DFT results

Formula  Space group  Case  Theory  Remark  Incompressibility [GPa]
Y2Se3  C2/m  -  DFT-r2SCAN  -  44
ScTaB4  Immm  -  SevenNet-l3i5 (machine-learned potential)  -  237
W2Mo4C5Si  P3m1  -  DFT-PBEsol  -  343
Ba3SrH6Br2  Cm  -  DFT-PBEsol  -  34
CuY3N  Pm-3m  -  DFT-PBEsol  -  90
TiVC2  P4/mmm  -  PET-OMAD-S (machine-learned potential)  -  254
CaCdHf2O6  Imm2  -  MACE-MPA-0 (machine-learned potential)  -  169
Fe2NiTe3  R-3c  -  SevenNet-0 (machine-learned potential)  -  88
Rh2PtNiAl4  R-3m  -  MACE-MPA-0 (machine-learned potential)  doubtful: the cell is unstable against strain in DFT  189
ordered MnIn0.5Al0.5  P4/mmm  -  DFT-HSE06  doubtful  63
ordered In0.2Al0.8N  R-3m  -  DFT-PBEsol  -  242
Sc2H2ClBr3  P3m1  -  rVV10  -  36
Y3CdAl3Ge2  P-62m  -  PET-MAD-S 1.6 (machine-learned potential)  -  75
InGa4AlN6  P3m1  -  GFN1-xTB (tight binding)  -  94
CaZnSi  I41md  -  DFT-HSE06  -  59
AgScGeO4  I-4  -  DFT-PBEsol  -  63
TiVCr4  F-43m  -  DFT-PBEsol  -  230
Pb3Sn2Se2Te3  R3m  -  DFT-PBEsol  -  49
ZrPtAg  I4mm  -  DFT-HSE06  -  152
ScTeH  P-6m2  -  DFT-PBEsol  -  85
Nb3Zn2  I4/mmm  -  DFT-PBEsol  -  141
TiAuNiAl  F-43m  -  BEEF-vdW  -  144
Ca3Mg4Ag2La3  Imm2  -  DFT-r2SCAN  -  36
Cd5HgS4Se2  C2  -  rVV10  -  35
Cd2Mg2SeS3  C2  -  DFT-PBEsol  -  57
Sr2Pb  Fm-3m  -  DFT-r2SCAN  -  25
In3GaSe2S2  R3m  -  HSE06+D3(BJ)  -  35
ZnInGa  P4/nmm  -  PET-OMAD-S (machine-learned potential)  -  53
Ti4Ir  I4/m  -  DFT-PBEsol  -  152
RbNaZn2Sb2  P-3m1  -  GAM  -  22
Ta2CoAl3  R-3m  -  SevenNet-l3i5 (machine-learned potential)  -  169
VMoP2  Pmm2  1 + 1 superlattice  DFT-PBEsol  -  212